First-principles data

formula  symmetry  theory  product λ⟨ω²⟩ of EPC constant and mean square phonon frequency in r2SCAN, with any SOC correction [meV²]  ω_log [meV]
MgHf3N4 (magnesium hafnium nitride)  No. 221  Eliashberg theory (on r²SCAN's linear response, with PBEsol's spin-orbit correction)  926  28.0